First-principles data

low-density a-InGaZnO$_{4}$ model with ρ = 5.24 g·cm⁻³, Ga atom (bonded to 4 O at 1.84 to 1.88 Å), defect-free quenched configuration #8 by HSE06 on r²SCAN geometries (remark: such values missed their lab check; a learned potential made the glass) => quadrupole coupling C_Q of ⁷¹Ga 11.6 MHz